BaLuSeSn₂Y in I-4m2, (001) surface plane
functional: r²SCAN+rVV10
E_vac − E_F: 1.48 eV

As₆CuGaMgSn₃ in P3m1
functional: r²SCAN+rVV10
formation enthalpy: -0.08 eV/atom